V2NbTiO9F [P4/n] | r2SCAN+U+rVV10 | G 51 GPa | Young's modulus of elasticity 117 GPa
V-Tc-Rh compound V6TcRh [I4/mmm] | r2SCAN meta-GGA | ΔHf -0.33 eV/atom